Formula	System	Method	Remark	Nuclear quadrupole coupling constant C_Q of ¹⁷O [MHz]
InGaZnO4 in the amorphous state	O atom (bonded to 1 In, 1 Ga and 2 Zn; 2.76 Å from the defect) at an O vacancy (charge 0; the missing O was bonded to 2 In and 2 Ga; nearest metals In at 1.6 Å, Ga at 2.0 Å, Ga at 2.4 Å, In at 2.6 Å and Zn at 2.9 Å)	LAK on r2SCAN geometries	such values missed their lab check; a learned potential made the glass	-1.69